rev-vdW-DF2 run on the reaction SiBr2* → SiBr* + Br* on Mo(111) (remark: this method missed its lab check; a reactant or product has no intact minimum; further bonds break past the saddle) finished: forward barrier E_a,fwd, referenced to the adsorbed reactant = 0.03 eV, E_TS − E(gas-phase reactant) = -3.68 eV
rev-vdW-DF2 run on cyclo[C(CHCH3)CHCHCHCH]_ads → cyclo[C(CHCH2)CHCHCHCH]_ads + H_ads at the Al/Co-terminated CoAl(110) surface (remark: this method missed its lab check) finished: forward barrier E_a,fwd, referenced to the adsorbed reactant = 0.26 eV, E_TS − E(gas-phase reactant) = -2.14 eV
RPBE//rev-vdW-DF2 run on the reaction SiH3OCH(CH3)2* → SiH2OCH(CH3)2* + H* on Si-terminated C49-TiSi2(021) (axes a < c < b) (remark: the barrier may be too low, as DFT didn't follow the whole path; the reactant is unbound in this method, so this means little) finished: forward barrier E_a,fwd, referenced to the adsorbed reactant = 0.22 eV
rev-vdW-DF2 run on the reaction SiF3* → SiF2* + F* on Rh(111) (remark: this method missed its lab check) finished: forward barrier E_a,fwd, referenced to the adsorbed reactant = 1.33 eV